Calculated properties

Compound & Space group & Theory & me* at 19° from b [m0] & Effective mass of electrons at an angle of 17° to [11̄1̄] [m0] & Effective mass of electrons at an angle of 28° to [111] [m0] \\
\hline
BaPF₇ & P1̄, no. 2 & DFT-r2SCAN & 0.51 & 0.68 & 0.73 \\